Calculated properties

Within rev-vdW-DF2, bond scission in adsorbed C₂H₄ to give 2 CH₂* on the Al/Ni-terminated surface of NiAl(110) (remark: not checked against measurements) is found to have a reaction energy for separately adsorbed reactants and products of 1.09 eV.